Simulation summary

BeAlGaO4 (P21/m) / DFT (PBE) / aggregate compressional wave velocity V<sub>P</sub> 7.897 km s⁻¹ / polycrystalline transverse sound velocity 3.979 km s⁻¹ / θ<sub>D</sub> from elastic constants 595.4 K
Ga<sub>3</sub>AlPAs<sub>3</sub> (P1, #1), Si dopant on an Al site, 1 in 4 / DFT-LDA (remark: doubtful: it includes the strain energy of another functional's geometry) / substitutional energy 1.6 eV
Ga<sub>2</sub>NAs (R3m, #160) / DFT-LDA / density of states N(E) averaged over approximately E<sub>F</sub> ± 0.2 eV 0.148 states/eV per atom
InGaPSb (R3m), (11-20) surface, 4.2 Å film / DFT (PBEsol) / electron affinity 3.7 eV
Ag (Fm-3m, #225) / DFT-LDA (remark: doubtful) / density of states N(E) averaged over approximately E<sub>F</sub> ± 0.4 eV 0.254 states/eV per atom
Cu<sub>3</sub>Sn (P6<sub>3</sub>/mmc, #194) / DFT-LDA / density of states N(E) averaged over approximately E<sub>F</sub> ± 0.4 eV 0.261 states/eV per atom
W<sub>4</sub>Se<sub>5</sub>S<sub>3</sub> (Cm, #8) / rev-vdW-DF2 / theoretical maximum bandgap in the neighbourhood of the Fermi energy 0.828 eV / theoretical energy gap between occupied and unoccupied states 0.828 eV
orthorhombic CrB(001) surface, 8.7 Å film / DFT (PBEsol) / WF 4.8 eV [lab value: CrB (Cmcm): work function = 3.02 eV (extrapolated to 0 K from linear high-temperature dependence)]